First-principles data

| Crystal | Space group | System | Functional | Remark | E_f [eV] |
|---|---|---|---|---|---|
| TiMo₃S₆Te₂ | P1 | neutral tellurium interstitial, 24-atom supercell, elemental reference states | rVV10 | doubtful: the cells may differ in a second way, such as a distortion that only some of them made, so their differences needn't come from the stated change | 3.06 |
| Mo₃ReS₄Se₄ | Pmm2 | neutral selenium on the molybdenum site (site 3 of 3), 24-atom supercell, elemental reference states | rVV10 | - | 5.32 |
| W7Mo | R-3m | neutral W vacancy (site 2 of 3), 32-atom cell, Mo-rich | PET-MAD-S 1.6 (machine-learned potential) | - | 3.23 |
| Sr₂Ag₄Zn₃In | P4̄m2 | neutral zinc on the silver site (site 2 of 3), 30-atom supercell, elemental reference states | rev-vdW-DF2 | doubtful: it includes the strain energy of another functional's geometry | -0.01 |
| Co₄PtNiAl₂ | C2/m | neutral cobalt-site vacancy (next to 4 Al, 4 Co, 3 Ni and 1 Pt), 32-atom supercell, elemental reference states | vdW-DF-cx | doubtful: it includes the strain energy of another functional's geometry | 1.43 |
| Cs₂PbCl₂At₂ | I4/mmm | neutral lead-site vacancy, 35-atom supercell, elemental reference states | DFT (PBEsol) | doubtful | 3.24 |
| TiW₄CN₄ | Amm2 | neutral nitrogen-site vacancy (site 4 of 4), 50-atom supercell, elemental reference states | DFT (r2SCAN) | - | 3.80 |
| Sc₄Pd₂Al | R3̄m | neutral palladium-site vacancy, 28-atom supercell, elemental reference states | WC | doubtful: it includes the strain energy of another functional's geometry | 2.87 |
| La₂PoH₄ | R3̄m | neutral hydrogen-site vacancy (10-fold site), 49-atom supercell, elemental reference states | hybrid DFT (HSE06) | doubtful: it includes the strain energy of another functional's geometry | 1.14 |
| MgIn₂GeO₆ | R3 | neutral oxygen-site vacancy (site 1 of 2), 40-atom supercell, elemental reference states | MACE-MPA-0 (machine-learned potential) | - | 4.68 |
| Ba2Pt6GaAs | R-3m | neutral Ga interstitial, 30-atom cell, from the pure elements | hybrid DFT (HSE06) | doubtful: it includes the strain energy of another functional's geometry | 0.78 |
| In₂Al₂N₃Sb | Pm | neutral indium-site vacancy (site 2 of 4), 32-atom supercell, elemental reference states | DFT (PBEsol) | doubtful: a reported test of magnetic order or of stability may not show what is said of it | 1.00 |